Computed values

Within PBEsol, hexagonal RbLuO₂ [#194] is found to have a static ε_r of 15.1.